Calculated properties

At the HSE12s level, Pb5C2Ge3 (space group R3m, #160) (at a pressure of 4 GPa) shows an electronic DOS in a window of about ±0.2 eV centered on the Fermi energy of 0.151 states/eV per atom.
At the r2SCAN level, TiNbZn4 (space group F-43m, #216) shows an electronic DOS in a window of about ±0.2 eV centered on the Fermi energy of 1.008 states/eV per atom.
According to HISS+SOC, IrCoGeSi (space group Pmn21, #31) (using the IrPdGeSi cell parameters) has an electronic DOS in a window of about ±0.2 eV centered on the Fermi energy of 0.393 states/eV per atom.
At the HSE06 level, TiRh7 (space group Fm-3m) (+3% biaxial strain in the (001) plane) shows an electronic DOS in a window of about ±0.2 eV centered on the Fermi energy of 0.846 states/eV per atom, a strain energy of 30.77 meV per atom and a direction-averaged in-plane stress σip (positive for tension) of 11.34 GPa.